Calculated properties

Compound; Space group; System; Method; Remark; Result
reaction Co(acac)3(g) + 1/3 Si3H8(g) → CoSi(s) + 9/2 C2H4(g) + 6 CO(g) + 17/6 H2(g); -; acac: acetylacetonate; rev-vdW-DF2; this method missed its lab check, putting depositions too far uphill; "E_elec(products) − E_elec(reactants) 9.69 eV; ΔG at 200 °C with each gas at 1 bar -0.17 eV; ΔG at 300 °C with each gas at 1 bar -1.98 eV; ΔG at 400 °C with each gas at 1 bar -3.77 eV"
N/H anion-codoped Pca21 ZrO2, N on 1.56% and H on 1.56% of the anion sublattice; -; stress-free, Zr32O62NH cell; HSE06; -; "mean static relative permittivity at constant strain 24.7; static dielectric constant along the long a axis at fixed strain 21.2; strain-clamped static dielectric constant εbb 26.0; clamped static relative permittivity along the polar axis c 26.8"
a stack of α-In2Se3-type In2S3 (fourfold side up), α-In2Se3-type In2S3 (fourfold side down) and α-In2Se3-type In2S3 (fourfold side up) (bottom to top) in AcBbA BcCaB CbAaC stacking; -; sites lettered from the bottom, anions in capitals; rev-vdW-DF2; "not checked against measurements; this method probably binds layers somewhat too strongly"; interlayer binding energy per unit area per interface 16.19 meV/Å²
the reaction Al(N(CH3)2)2(dmap)* → Al(N(CH3)2)(dmap)* + N(CH3)2* on Al/Cu-terminated η2-CuAl(001) (axes b < c < a); -; dmap: 1-dimethylamino-2-propoxide; harmonic transition-state theory on RPBE//rev-vdW-DF2; -; "log10 of the forward rate constant in s⁻¹ at 200 °C 5.6; log10 of the forward rate constant in s⁻¹ at 300 °C 7.2; log10 of the forward rate constant in s⁻¹ at 400 °C 8.3; base-10 logarithm of the per-site reverse rate constant in s⁻¹ at 300 °C and unit coverages 3.5; log10 of the reaction probability per incident gas molecule at 300 °C -7.7"
dissociation of adsorbed SiI3 into adsorbed SiI2 and I on Ni/Si-terminated NiSi(010) (b < a < c setting); -; -; optB88-vdW//rev-vdW-DF2; "the same calculation in rev-vdW-DF2 missed its lab check; an adsorbate has partly split"; activation energy from the adsorbed reactant 0.14 eV
zinc-blende ZnS(110) with 1 ML of H2S (one per surface Zn), one-third dissociated into SH and H; -; "band of the S-H stretch of weakly hydrogen-bonded SH2 bonded to Zn (the lower in wavenumber of 2 such; one mode per cell) at the reacting site after the step S-H* + MoO2Cl2 → S-MoO2Cl* + HCl, 1.2 nm² cell"; rev-vdW-DF2; "not checked against measurements; the product may have lower forms"; absolute IR intensity A per cell (E-field perpendicular to the surface) 19 km/mol
wurtzite GaN; P63mc; Ca on Ga's site next to In on Ga's site, charge 0, spin 1/2, about C1 symmetry, nucleus: N with 4 Ga at 1.92 to 1.96 Å, 2.88 Å from the atom with the most spin; HSE06; -; "¹⁴N Fermi contact hyperfine constant 4.04 MHz; ¹⁴N dipolar HFCC A_dip (A∥ = A_iso + 2A_dip) 3.38 MHz; ¹⁴N NQCC 0.23 MHz; ηQ 0.51; integrated spin magnetization in the atom's Voronoi volume 0.059 electrons; s-orbital spin population in the atom's PAW sphere 0.002 electrons"
wurtzite-type Al0.67Sc0.33N(0001) capacitor with Ti-terminated TiN(111) electrodes at zero bias; -; 8 cation planes thick, ordered alloy with zigzag chains of the rarer cation, rock-salt TiN strained to fit the film, abrupt single-domain model, with Hf in place of all the outermost cations at its top interface, polarized toward the top interface; LDA on r2SCAN+rVV10 geometries; "not checked against measurements; the electrode is strained by up to 5.6%"; n-type Schottky barrier shift at the top interface with respect to the stoichiometric case -0.80 eV
rhombohedral Sb2Te3; R-3m; interstitial W; r2SCAN+rVV10; -; Bader charge on W for defect charge state q = 0 0.53 e
zinc-blende gallium phosphide; -; cadmium dopant on a gallium site paired with a vacancy on the phosphorus sublattice, charge +1, spin 1/2, about Cs symmetry, nucleus: Ga with 4 P at 2.36 to 2.39 Å, 3.7 Å from the atom with the most spin, mean of 2 alike; HSE06; "this charge is never the stable one; the isotropic part lacks core polarization"; "⁶⁹Ga principal hyperfine coupling constant (smallest in magnitude) 22.2 MHz; intermediate-magnitude principal value of the ⁶⁹Ga hyperfine tensor 22.7 MHz; gallium-69 hyperfine parameter along the principal axis of strongest coupling 27.7 MHz"
amorphous In-Ga-O with In:Ga = 2:1; -; "Ga atom (bonded to 6 O; 3.66 Å from the defect) at an O vacancy holding two H (charge 0; as two H on metals; the missing O was bonded to 2 In and 2 Ga; nearest metals Ga at 2.0 Å, Ga at 2.0 Å, In at 2.6 Å, In at 2.6 Å and Ga at 3.5 Å)"; HSE06 on r2SCAN geometries; "such values missed their lab check; a learned potential made the glass; the sign means little, as η is near 1"; ⁷¹Ga NMR quadrupolar coupling parameter C_Q 12.7 MHz
carbon interstitial (C_i) in the vicinity of the SiO2–4H-SiC(11-20) interface; -; 4.6 Å into the amorphous SiO2 from interface 2, bonded to 1 O + 1 Si at charge +2, bonded to 1 O + 2 Si at charge -2; TASK; "one site in one model; a metastable level in HSE06; includes a wider rearrangement of the stack; its rebonding leaves an atom further out short of a bond; not converged with the cell's size; the same calculation in HSE06 missed its lab check"; +2/+1 CTL referenced to the 4H-SiC VBM 1.14 eV
4H-silicon carbide; P6_3mc, No. 186; calcium dopant on a silicon site, 4H polytype, charge 0, spin 1, on the quasi-cubic site of Si, about Cs symmetry, nucleus: C with 3 Si at 1.84 to 1.86 Å and 1 Ca at 2.24 Å, with the most spin, mean of 2 alike; r2SCAN on HSE06 geometries; in a test radical the isotropic part was over 25% off the all-electron value; "¹³C Fermi contact term a 50.1 MHz; ¹³C anisotropic hyperfine parameter b (A∥ = a + 2b) 28.3 MHz"
zircon-type hafnium silicate; -; Fe_i migration, path: the lowest for long-range travel along one line, charge 0; HSE06; not checked against measurements; "migration barrier Em 0.40 eV; volume of migration, defined as +∂Em/∂p 1.5 Å^3"
a single Mn adatom at an A step (with a square microfacet) of Pt(111); -; -; r2SCAN+rVV10; "this method missed its lab check on barriers; the slab's magnetism may be an artefact"; "upper-terrace surface diffusion activation energy, hop mechanism 0.162 eV; diffusion barrier for hopping along the lower step edge 0.548 eV; downhill hopping barrier across the step, from the upper edge 0.371 eV; step-edge (Ehrlich–Schwoebel) barrier for interlayer hopping, descent saddle minus terrace saddle 0.266 eV; step-down diffusion barrier via atomic exchange, relative to the upper-edge site 0.483 eV; additional step-edge barrier for exchange descent, taken as descent saddle energy minus terrace saddle energy 0.378 eV"
bare InN(10-10); -; "reaction C3H8(g) → CH(CH3)2* + H* (dissociative adsorption; CH(CH3)2 goes to the In atom and H to the N atom) at two top atoms that face each other across a trough (bare In and bare N), 1.61 nm² cell"; HSE06-D3(BJ)//r2SCAN+rVV10; r2SCAN+rVV10 missed its lab check on barriers; "ΔE‡ (from the adsorbed state) 0.84 eV; ΔETS with reactants at infinite separation as reference 0.30 eV; reverse activation energy 1.63 eV; overall energy barrier (largest rise from any state to a later one) 0.84 eV"
S on N's site near the interface of SiO2 on the polar faces of GaN; -; 3.9 Å into the GaN from interface 1, the Ga face, (0001), of GaN against SiO2; TASK; "one site in one model; shallow levels aren't counted"; "energetically favoured charge state with EF at the top of the GaN valence band 1 e; equilibrium charge state with EF at the conduction band edge of GaN -1 e"
amorphous-phase Y2Si2O7; -; one H2O molecule; transition-state theory on r2SCAN+rVV10; "not checked against measurements; a learned potential made the glass; for the intact gas, which may also react with the glass; uncertain by an order of magnitude or more; a real film may be far more permeable; in some cells the gas reacts beyond the saddle, or a lower path may be missing, or what the saddle joins is unconfirmed, or the barrier is only a lower bound for its path, or one of the path's saddles is unconfirmed, so the barrier may be too low, or the top is approximate, as no saddle converged"; "decadic logarithm of the gas permeability coefficient in mol/(m s Pa), low-concentration limit, 200 °C, median of 5 model cells -30.1; decadic logarithm of the gas permeability coefficient in mol/(m s Pa), low-concentration limit, 400 °C, median of 5 model cells -26.0; decadic logarithm of the gas permeability coefficient in mol/(m s Pa), low-concentration limit, 900 °C, median of 5 model cells -21.6"
an O vacancy near the interface of amorphous La2O3 on amorphous SiO2; -; 2.2 Å into the amorphous La2O3 from interface 2, at a site bonded to 4 La; r²SCAN; "one site in one model; the glass itself may hold the carrier; a nearby site is lower; a lower state of another sort isn't counted; the same calculation in HSE06 missed its lab check"; (+1/0) charge transition level above the a-La2O3 VBM 3.17 eV
pristine RuAl(110); -; ordered monolayer of the carboxylic acid C13H23F3O2 (R-COOH → RCOO* + ½ H2, R = 12,12,12-trifluorododecyl), 3.99 molecules per nm², 1 per cell; rev-vdW-DF2; "not checked against measurements; r2SCAN+rVV10's magnetism here may be an artefact"; "reaction energy per molecule relative to the uncoated surface and gas-phase molecules (negative = favorable) -2.29 eV; areal reaction energy ΔE/A (uncoated surface and gas as reference, ΔE < 0 favorable) -9.1 eV/nm²; work function of the bare surface 4.97 eV"
amorphous Ga-Zn-O with Ga:Zn = 1:5; -; "Zn atom (bonded to 5 O; to 4 O without the defect; 2.49 Å from the defect) at interstitial H (charge +1; as a hydroxyl; nearest metals Zn at 2.5 Å, Zn at 2.5 Å, Ga at 2.7 Å, Zn at 2.9 Å and Zn at 3.3 Å)"; r²SCAN; "not checked against measurements; a learned potential made the glass; without the cell's charged background, about 0.2 eV higher per unit of positive charge; with the core hole its sign may differ"; "initial-state ΔBE(Zn 1s) vs. the Zn mean in the defect-free film 0.49 eV; initial-state Zn 1s core-level binding energy shift relative to the same atom in the defect-free structure 0.23 eV"
single Mg atom on free-standing monolayer 1H-MoSe2 with one Se of the top layer substituted by O; -; where it lands from above; r2SCAN+rVV10; this method missed its lab check; out-of-plane position relative to the sheet centre plane 3.00 Å
surface reaction N2H4* → NH2NH* + H* over Rh(211) in the presence of 1.7 adsorbed acac groups per nm²; -; 1.78 nm² cell, acac: acetylacetonate; r2SCAN+rVV10//rev-vdW-DF2; "the same calculation in rev-vdW-DF2 missed its lab check on clean surfaces' barriers; the slab's lower magnetic state isn't used; the clean surface's cell may differ in width"; ETS(covered) − ETS(clean), both relative to the gas phase 0.05 eV
β-silicon nitride; -; vanadium dopant on a silicon site, charge +1; GGA-PBEsol; -; "on-site IFC of V (softest axis) 31.9 eV/Å²; V self-force constant in the principal direction of intermediate stiffness 38.1 eV/Å²; on-site IFC of V (stiffest axis) 44.9 eV/Å²"
alpha-quartz silica; -; phosphorus dopant on a silicon site paired with hydrogen at an interstitial site, net spin 0 μB at charge 0 and 1 μB at charge -1; HISS; "one charge is never the lowest (negative U); from an extrapolated curve; such values missed their lab check"; structural relaxation energy of the q = -1 state from the atomic positions of the q = 0 state 3.97 eV
amorphous In-Zn-O with In:Zn = 2:1; -; "H atom (neighbours In at 1.74 Å (which has 4 O); nearest O at 2.62 and 2.71 Å) at an O vacancy holding two H (charge 0; as two H on metals; the missing O was bonded to 1 In and 2 Zn; nearest metals Zn at 2.0 Å, In at 2.1 Å, Zn at 2.3 Å, In at 3.4 Å and In at 3.4 Å)"; LAK on r2SCAN geometries; "such values missed their lab check, which had only other elements; a learned potential made the glass"; "²H QCC (C_Q) 0.064 MHz; asymmetry parameter η of the electric field gradient tensor 0.08"
clean Al(111); -; reaction GeH4 → GeH3* + H* (dissociative adsorption), 1.10 nm² cell; r2SCAN+rVV10; -; "difference in zero-point energy between the transition state and the adsorbed state -0.11 eV; zero-point correction to ETS, with the separated reactants as the zero of energy -0.10 eV; zero-point energy correction to the adsorption energy before reaction 0.01 eV; ZPE correction to the reaction energy, separated reactants → product -0.06 eV"
hydroxylated hexagonal La2O3(0001), with 10.0 OH per nm²; -; "C atom (in C3H8AlO2; bonded to 3 H and C; one of 2 alike) of the adsorbed product of the step O-AlMe(OiPr)* + H2O → O-Al(OH)(OiPr)* + CH4 (earlier: AlMe2(OiPr) monomer binds at O-H and loses Me as CH4), coverage 0.83 per nm²"; r2SCAN ΔSCF on r2SCAN+rVV10 geometries; "its lab check passed, but had no case like this; one of several forms of this termination; the surface is metastable, as it has a lower form; the product may have lower forms; a little less sure, as it converged slowly"; C 1s BE (vs. E_vac of the adsorbate-free surface, one-point calibration to experiment) 288.78 eV
bare TiN(100); -; "C atom (in C4H10AlO; bonded to 3 H and Al) of the adsorbed product of the step AlMe2(OiPr) → AlMe(OiPr)* + Me*, coverage 0.86 per nm²"; r2SCAN on r2SCAN+rVV10 geometries; "the program warned about the relaxation's electronic state; the product may have lower forms"; C Bader charge (ground state) -0.71 e
anatase TiO2; I41/amd; Cr on Ti's site, net spin 1 μB at charge +3 and 2 μB at charge +2; HISS; "the same atoms are lower as another defect; the spin is unsure"; "generalized coordinate change ΔQ, charge states +3/+2 3.11 amu^½ Å; largest shift in atomic position between the relaxed +3 and +2 charge states 0.23 Å"
wurtzite aluminum nitride; P6_3mc, No. 186; yttrium dopant on an aluminum site paired with a vacancy on the aluminum sublattice, charge -1, spin 1, about Cs symmetry, nucleus: N with 3 Al at 1.86 to 1.88 Å, with the most spin, mean of 2 alike; HSE06; -; Np↑ − Np↓ in the atom's PAW sphere 0.488 electrons
amorphous solid Ru30Si45N25; -; melt-quenched; r2SCAN on PBEsol geometries; a learned potential made the glass; "approximate Ru share of the PDOS at EF 87 %; approximate Si share of the PDOS at EF 8 %; approximate N share of the PDOS at EF 5 %"